Calculated properties

According to HSE06 ΔSCF on r²SCAN+rVV10 geometries, a surface Al atom (bonded to H and 3 N; 0.1 Å above the adsorbate-free surface's top heavy atom) beside reacted SiH3(NiPr2) (split into C6H16NSi (on Al and N) and H (on Al)) on bare AlN(10-10) (coverage 1.08 per nm²) (remark: its lab check passed, but had no case like this; its calibration, in a metal, may not carry over; other products may be lower) has a BE(Al 2p3/2) relative to E_vac of the surface prior to adsorption (single-line experimental calibration) of 77.98 eV.

At the r²SCAN ΔSCF on r²SCAN+rVV10 geometries level, a surface Al atom (bonded to 5 O, and to O of the adsorbate; 3.4 Å below the adsorbate-free surface's top heavy atom) beside reacted OH (turned into H2O (with H from the slab, on Al)) on amorphous Al₂O₃ bearing 7.2 OH groups per square nanometer (coverage 0.90 per nm²) (remark: its lab check passed, but had no case like this; one small patch, and a learned potential made the glass; the surface is metastable, as it has a lower form; its calibration, in a metal, may not carry over; other products may be lower) shows a BE(Al 2p3/2) relative to E_vac of the surface prior to adsorption (single-line experimental calibration) of 79.23 eV.

According to r²SCAN ΔSCF on r²SCAN+rVV10 geometries, an Al atom (bonded to O and 2 C, and to F of the surface) of intact adsorbed AlMe2(OiPr) on (0001) face of beta-Si₃N₄ with surface densities of 6.0 nm⁻² F and 6.0 nm⁻² NH (coverage 0.67 per nm²) (remark: its lab check passed, but had no case like this; its calibration, in a metal, may not carry over; at best metastable, as a reacted form is lower) has a BE(Al 2p3/2) relative to E_vac of the surface prior to adsorption (single-line experimental calibration) of 78.48 eV.

At the PBEsol ΔSCF on r²SCAN+rVV10 geometries level, a surface Al atom (bonded to 8 Al, and to 2 O of the adsorbate; 0.2 Å above the adsorbate-free surface's top heavy atom) beside reacted dicobalt hexacarbonyl tert-butylacetylene (rearranged) on Al(111) (clean surface) (coverage 0.91 per nm²) (remark: its lab check passed, but had no case like this; other products may be lower) shows an Al 2p3/2 BE (vs. E_F, one-point calibration to experiment) of 73.61 eV and an Al 2p3/2 binding energy shift relative to the substrate peak of 0.96 eV.

According to PBEsol ΔSCF on r²SCAN+rVV10 geometries, an Al atom (in C4H10Al; bonded to 2 C, and to 2 O of the surface) of the adsorbed product of the step O-H* + AlEt3 → O-AlEt2* + C2H6 on hydroxylated hexagonal La2O3(0001), with 10.0 OH per nm² (coverage 0.83 per nm²) (remark: its lab check passed, but had no case like this; one of several forms of this termination; the surface is metastable, as it has a lower form; its calibration, in a metal, may not carry over; the product may have lower forms; a little less sure, as it converged slowly) has a BE(Al 2p3/2) relative to E_vac of the surface prior to adsorption (single-line experimental calibration) of 76.15 eV.

At the HSE06 ΔSCF on r²SCAN+rVV10 geometries level, an Al atom (in AlCl2; bonded to 2 Cl, and to Si of the surface) of the adsorbed product of the step Si-H* + AlCl3 → Si-AlCl2* + HCl on H/Si₀.₅Ge₀.₅(100)-(2×1) with two H per dimer, one on each atom (coverage 0.82 per nm²) (remark: its lab check passed, but had no case like this; one random arrangement of the alloy; its calibration, in a metal, may not carry over; the product may have lower forms) shows a BE(Al 2p3/2) relative to E_vac of the surface prior to adsorption (single-line experimental calibration) of 79.34 eV.

At the r²SCAN ΔSCF on r²SCAN+rVV10 geometries level, an Al atom (bonded to 2 C and Cl, and to O of the surface) of intact adsorbed AlMe2Cl on bare α-quartz SiO₂(0001), closed by siloxane bridges (coverage 0.70 per nm²) (remark: its lab check passed, but had no case like this; its calibration, in a metal, may not carry over) shows a BE(Al 2p3/2) relative to E_vac of the surface prior to adsorption (single-line experimental calibration) of 79.03 eV.

According to r²SCAN ΔSCF on r²SCAN+rVV10 geometries, a surface Al atom (bonded to 6 Ru and 3 Al, and to Ru of the adsorbate; 0.2 Å below the adsorbate-free surface's top heavy atom; one of 2 alike) beside intact adsorbed (benzene)(1,3-cyclohexadiene)ruthenium on clean RuAl(110) slab (coverage 1.00 per nm²) (remark: its lab check passed, but had no case like this; partly dissociated, with a bond stretched by over 18%; its calibration, in a metal, may not carry over; at best metastable, as a reacted form is lower) has an Al 2p3/2 BE (vs. E_F, one-point calibration to experiment) of 71.50 eV.

According to RPBE ΔSCF on r²SCAN+rVV10 geometries, an Al atom (bonded to C and 2 Cl, and to 3 Ru of the surface) of intact adsorbed AlMeCl2 on Ru(0001) (clean surface) (coverage 0.99 per nm²) (remark: its lab check passed, but had no case like this; its calibration, in a metal, may not carry over; at best metastable, as a reacted form is lower) has an Al 2p3/2 BE (vs. E_F, one-point calibration to experiment) of 73.07 eV.